Formula	Space group	System	Functional	Remark	Result
antipolar orthorhombic (Pbca) HfO2 with Gd on 6.25% of the cation sites and compensating vacancies on 1.56% of the O sites	-	clamped to the polar phase's (111) plane at +3% biaxial strain, in its own lowest orientation, one quasi-random Hf30Gd2O63 cell	r²SCAN+rVV10	-	effective coordination number of Gd 7.0; mean bond length of Gd 2.347 Å; effective coordination number of Hf 6.6; mean bond length of Hf 2.144 Å; effective coordination number of O 3.3; mean bond length of O 2.151 Å
Si3H8* dissociation to SiH3SiHSiH3* + H* over Br-precovered (8.8 nm⁻²), Si-terminated C54-TiSi2(111)	-	1.36 nm² cell	optB88-vdW//rev-vdW-DF2	the same calculation in rev-vdW-DF2 missed its lab check on clean surfaces' barriers; the layer has a lower arrangement that the search missed; the surface itself rearranges; counts from the reactant's rearranged layer; the top may be too high, as its layer is in a higher form than the reactant's; the search may have missed a lower arrangement of the layer; may include a further rebuilding of the surface; the layer is metastable; it binds differently on the clean surface; the clean surface's value is doubtful	energy of the transition state less that on the clean surface, both relative to the gas 2.40 eV
diamond cubic Si	Fd-3m	chlorine interstitial, charge 0, spin 1/2, about C2 symmetry, nucleus: Si with 4 Si at 2.35 to 2.36 Å, 4.46 Å from the atom with the most spin, mean of 2 alike	PBEsol on HSE06 geometries	the cell is far too small for this state; sensitive to the k-mesh	net spin on the atom (in its Voronoi cell) 0.005 electrons
H2 adsorbed on the (110) face of molybdenum with an existing adlayer of 2.3 EtCp/nm²	-	1.75 nm² cell	r²SCAN+rVV10//rev-vdW-DF2	the same calculation in rev-vdW-DF2 missed its lab check on clean surfaces; an adsorbed state may be short-lived; it may split as it lands; the clean surface's cell may differ in width	change in adsorption energy from the clean surface (positive if weaker) 0.20 eV
N on O's site in amorphous Ga-Zn oxide (Ga:Zn = 1:2)	-	at an O site originally bonded to Ga at 1.85 Å, Zn at 2.01 Å, Zn at 2.01 Å, Zn at 2.10 Å, Fermi level at the conduction band minimum, against ½N2 and ½O2	HISS	a learned potential made the glass; not checked against measurements, and a related check on crystals missed; one site in one model; may include the glass's own relaxation	formation energy (charge +1) 7.01 eV; formation energy (charge -1) 2.87 eV
Ru(0001), with a full layer of H in fcc hollows	-	intact adsorbed AlH3(NMe3), coverage 0.99 per nm²	r²SCAN on r²SCAN+rVV10 geometries	-	work function with the adsorbate 3.28 eV
antipolar o-HfO2 (Pbca) with 6.25% of cation sites occupied by La and 6.25% by P	-	stress-free, one quasi-random Hf28La2P2O64 cell	HSE06 on r²SCAN+rVV10 geometries	not checked against measurements; the polar phase is strongly distorted	highest filled level relative to the polar Pca21 phase's (aligned at the anions) 0.24 eV; lowest empty level relative to the polar Pca21 phase's (aligned at the anions) -0.10 eV
gaseous CFClI	-	name: chlorofluoroiodomethyl radical	binary-encounter-Bethe (BEB) theory on G0W0 levels//ωB97X-D3(BJ)	this method missed its lab check	peak total electron-impact ionization cross section 11.1 Å²
thermal ALD recipe for Co on Co(0001) (Co(acac)2 dose, purge, B2H6 dose, purge)	-	doses: 10 Pa for 2 s then 100 Pa for 10 s, with 5 s purges, acac: acetylacetonate	a mean-field microkinetic model on optB88-vdW//rev-vdW-DF2 (worse than guessing on published processes)	this model missed its lab check; the model has no sink for the precursor's carbon, so any that stays limits growth; saturation is unsure, as dense layers rebuild the surface; no growth of Co, with solid B favoured; that may be false, as this functional puts deposition too far uphill	net Co growth per cycle (200 °C) 0.00 atoms/nm²; net Co growth per cycle (300 °C) 0.00 atoms/nm²; net Co growth per cycle (400 °C) 0.00 atoms/nm²
baddeleyite (ZrO2)	-	selenium atom occupying an oxygen lattice site, on the O site with 3 Zr neighbours at a mean 2.09 Å, net spin 1 μB at charge +1 and 0 μB at charge 0	HSE06	it has rearranged away from the named sites; one charge is never the lowest (negative U)	mass-weighted displacement ΔQ between the charge states (+1/0) 3.10 amu^½ Å; largest displacement of an atom between the charge states (+1/0) 0.27 Å
amorphous ternary oxide containing indium and gallium in a mole ratio of 2 to 1	-	O atom (bonded to 2 In and 1 Ga; 2.65 Å from the defect) at an O vacancy holding one H (charge -1; as H on metal; the missing O was bonded to 2 In and 2 Ga; nearest metals In at 1.6 Å, In at 2.0 Å, Ga at 2.2 Å, Ga at 3.0 Å and Ga at 3.3 Å)	r2SCAN	such values missed their lab check; a learned potential made the glass; it may ionize in a larger cell; metals trap two of the electrons, and in HSE06 such forms are almost never as stable as charge +1; includes a lasting rearrangement of the glass	quadrupole coupling C_Q of ¹⁷O 3.04 MHz; field-gradient asymmetry η 0.63
rhombohedral Bi2Se3	-	boron interstitial	HSE06	-	distance from the B atom to its nearest neighbour, Se (charge +3) 2.06 Å; distance from the B atom to its nearest neighbour, Se (charge +1) 2.08 Å
bare θ-TaN(0001), ending in Ta	-	surface Ta atom (bonded to H and 3 N; level with the adsorbate-free surface's top heavy atom) beside reacted EtOH (split into C2H5O (on Ta) and H (on Ta)), coverage 1.12 per nm²	r²SCAN on r²SCAN+rVV10 geometries	the surface is metastable, as it has a lower form; other products may be lower	Bader charge of Ta (ground state) 0.96 e; Bader charge of Ta (with the core hole, counting its charge) 0.33 e
initially bare TiN(100), after adding 8.4 Cl per nm²	-	one impact of a neutral 25 eV Ar atom, incident along the normal, on a line that passes 1.36 Å from Cl 2.2 Å above the top and 1.01 Å from N 0.3 Å below the top, slab at 0 K, depths below the host's highest atom, negative above it	r²SCAN molecular dynamics	one trajectory, not a mean	kinetic energy of the projectile (at 1.2 fs) 25.03 eV; kinetic energy of the projectile (at 7.1 fs) 24.95 eV; kinetic energy of the projectile (at 13 fs) 24.25 eV; kinetic energy of the projectile (at 19.2 fs) 21.24 eV; kinetic energy of the projectile (at 25.9 fs) 16.67 eV; kinetic energy of the projectile (at 33.3 fs) 15.36 eV
non-crystalline Ga2O3	-	Ga atom (bonded to 4 O; 2.97 Å from the defect) at an O vacancy holding one H (charge +1; as H on metal; the missing O was bonded to 3 Ga; nearest metals Ga at 1.6 Å, Ga at 2.8 Å, Ga at 3.0 Å, Ga at 3.1 Å and Ga at 3.3 Å)	HSE06 on r²SCAN geometries	such values missed their lab check; a learned potential made the glass; the sign means little, as η is near 1	quadrupole coupling C_Q of ⁷¹Ga 16.9 MHz
ferroelectric Pca2_1 Hf0.5Zr0.5O2(001) film sandwiched between Ta-terminated TaN(111) electrodes under short-circuit conditions	-	8 cation planes thick, ordered alloy, rock-salt TaN strained to fit the film, abrupt single-domain model, polarization counted from cubic fluorite, with 1/2 O added and 1/2 H added for each outermost cation at its top interface, polarized toward the top interface	r²SCAN+rVV10	not checked against measurements; an electrode reconstructed	out-of-plane zero-field polarization of the structure in the film's middle (counted from cubic fluorite) 57.0 μC/cm²; electric displacement field in the film's middle 57.9 μC/cm²; out-of-plane strain in the film's middle (relative to the bulk at the same in-plane lattice) -0.1 %
amorphous ternary oxide containing indium and zinc in a mole ratio of 2 to 1	-	In atom (neighbours O at 2.01, 2.07, 2.11 and 2.44 Å; H at 1.82 Å; nearest metal Zn at 2.97 Å; 1.82 Å from the defect) at an O vacancy holding one H (charge 0; as H on metal; the missing O was bonded to 3 In; nearest metals In at 2.1 Å, In at 2.2 Å, In at 2.8 Å, In at 2.9 Å and In at 3.5 Å)	LAK on r²SCAN geometries	a learned potential made the glass; the structure isn't a minimum in HSE06; this form is never the stable one in HSE06	net s spin on the atom (in its PAW sphere) 0.002 electrons; net p spin on the atom (in its PAW sphere) 0.003 electrons; net d spin on the atom (in its PAW sphere) 0.001 electrons
hydroxylated hexagonal La2O3(0001) with a surface OH concentration of 10.0 × 10¹⁴ cm⁻²	-	surface O atom (bonded to 3 La, and to Mo of the adsorbate; 0.8 Å below the adsorbate-free surface's top heavy atom) beside intact adsorbed MoO2Cl2, coverage 0.83 per nm²	HSE06 ΔSCF on r²SCAN+rVV10 geometries	its lab check passed, but had no case like this; one of several forms of this termination; the surface is metastable, as it has a lower form; partly dissociated, with a bond stretched by over 18%; the substrate's O line converged slowly; a bond of the surface opens; a little less sure, as it converged slowly	core-level O 1s binding-energy shift (relative to the substrate's own line) 1.88 eV
H interstitial in amorphous In-W-O (In:W = 5:1)	-	mean over samples	HISS + transition-state theory with r²SCAN prefactors	a learned potential made the glass; the activation energy is too high, to judge by measurements on In-Ga-Zn oxides	activation energy of the defect's diffusivity (charge +1, 100 to 400 °C) 1.41 eV
interstitial H near the interface of SiO2 on GaN(1-100)	-	2.9 Å into the amorphous SiO2 from interface 2, bonded to 1 O at charge +1, bonded to 2 Ga at charge -1	TASK	one site in one model; a metastable level in HSE06; its depth differs with its charge; the same calculation in HSE06 missed its lab check	transition level above valence band of GaN (0/-1) 2.09 eV
V2N	P-31m	potassium atom occupying a vanadium lattice site	PBEsol on r²SCAN geometries	not checked against measurements	solution energy (against bulk K and bulk V) 7.15 eV
gas-phase ion-pair formation e⁻ + SeH(NMe2) → SeH⁻ + NMe2⁺ (rearranged) + e⁻	-	-	B2GP-PLYP-D3(BJ)//ωB97X-D3(BJ)	not checked against measurements	thermochemical threshold energy at 0 K 5.67 eV
α-Al2O3	R-3c	complex formed by a gallium atom occupying an aluminum lattice site and an yttrium atom occupying an aluminum lattice site, charge +1, spin 1/2, about C1 symmetry, nucleus: Y with 8 O at 2.07 to 3.07 Å, part of the defect, 4.24 Å from the atom with the most spin	r²SCAN on HSE06 geometries	-	net spin on the atom (in its Voronoi cell) 0.006 electrons
bare wurtzite ZnO(10-10)	-	band of the Hf-Cl stretch of Cl bonded to Hf (mixed with the antisymmetric Zn-O stretch of O bonded to Hf and three Zn; one mode per cell) at the reacting site after the step HfCl4 → HfCl3* + Cl*, 1.3 nm² cell	r²SCAN+rVV10	the product may have lower forms	mean length of the stretching bonds 2.328 Å; Cartesian force constant between the bond's two atoms (along the bond) 14.1 eV/Å²
reaction Cu(acac)* → Cu(CH3C(O)CHC(CH2)O)* + H* on Al/Cu-terminated θ-CuAl2(101)	-	acac: acetylacetonate	harmonic transition-state theory on rev-vdW-DF2	this method missed its lab check on barriers	log10 of the forward rate constant in s⁻¹ (200 °C) 1.6; log10 of the forward rate constant in s⁻¹ (300 °C) 3.3; log10 of the forward rate constant in s⁻¹ (400 °C) 4.6
freestanding (111)-oriented Hf0.5Zr0.5O2 thin film 10 cation layers thick, cut from the ferroelectric orthorhombic Pca2_1 phase	-	polar axis c, Hf and Zr in alternate planes, with 1 × (OH⁻ added on the positive face and H⁺ added on the negative face) per 45 Å² cell	LDA on r²SCAN+rVV10 geometries	not checked against measurements; sensitive to the arrangement of H	vacuum level at the polarization's positive face minus that at its negative face 0.83 eV
O interstitial in amorphous In-Zn-O (In:Zn = 5:1)	-	at a site where it rests at charge 0 as a peroxide ion, with O bonded to In at 2.12 Å, In at 2.19 Å, and O bonded to In at 2.18 Å, In at 2.42 Å	HSE06 (relaxed in HSE06)	a learned potential made the glass; not checked against measurements, and a related check on crystals missed; one site in one model	transition level below conduction band (-1/-2) 0.94 eV; transition level above valence band (0/-2) 1.68 eV; transition level above valence band (-1/-2) 1.10 eV
the reaction (CH3)3CNH2* → CH3C(CH2)(CH3)NH2* + H* on Rh(111) precovered with 1.9 acac per nm²	-	1.57 nm² cell, acac: acetylacetonate	harmonic transition-state theory on rev-vdW-DF2	this method missed its lab check on clean surfaces' barriers; any barrier to entering the layer is left out; may be too fast, as any rise to the separated fragments isn't counted	log10 of the reaction probability per collision from the gas (300 °C, if the layer doesn't block it) 0.0
alpha-quartz SiO2	-	complex formed by a nitrogen atom occupying an oxygen lattice site and a tin atom occupying a silicon lattice site, in its lowest form at each charge	r2SCAN	the supercell may bias an open shell's anisotropy; not checked against measurements	slope of the formation energy with tensile biaxial strain in the (001) plane (charge 0) -68 meV/%; slope of the formation energy with tensile strain under uniaxial stress along [100] (charge 0, minimum over orientations) -58 meV/%; slope of the formation energy with tensile strain under uniaxial stress along [100] (charge 0, maximum over orientations) 8 meV/%
α-AlF3(01-12) at its sixfold-coordinated site	-	reaction Al* + 3 F* + iPrOH(g) → Al vacancy + AlF2(OiPr)(g) + HF(g) at a top Al atom (originally bonded to 6 F), 1.92 nm² cell	RPBE//r²SCAN+rVV10	r2SCAN+rVV10 missed its lab check on which materials etch	overall reaction energy per atom removed 3.85 eV
initially bare monoclinic HfO2(-111), then modified (O replaced by 2 F: 3.1 per nm²)	-	recoil ejection of Hf from the surface, kick along the outward normal to the Hf atom, which has 4 Hf-O and 3 Hf-F bonds to the surface and lies 1.78 Å below the highest atom, 1.31 nm² cell at 0 K, one trajectory after a recoil of 23.71 eV, the departing fragment being the kicked atoms with any ligands that hung on them, less any that have broken away	r²SCAN molecular dynamics	-	force pulling the departing fragment back (at 10.21 fs) 6.67 eV/Å; force pulling the departing fragment back (at 21.79 fs) 7.54 eV/Å; force pulling the departing fragment back (at 34.71 fs) 7.41 eV/Å; force pulling the departing fragment back (at 46.87 fs) 7.74 eV/Å; force pulling the departing fragment back (at 63.83 fs) 7.14 eV/Å; force pulling the departing fragment back (at 85.08 fs) 6.29 eV/Å
near-interface H interstitial at HfO2 on GaN(0001)	-	1.2 Å into the GaN from interface 1, the Ga face, (0001), of GaN against HfO2, bonded to 1 N at charge +1, bonded to 1 Ga + 1 Hf at charge -1	HISS	one site in one model; a metastable level in HSE06; includes a wider rearrangement of the stack; the H stays a proton, with its electrons on the stack's own atoms; its depth differs with its charge; the same calculation in HSE06 missed its lab check	transition level above valence band of GaN (0/-1) 1.79 eV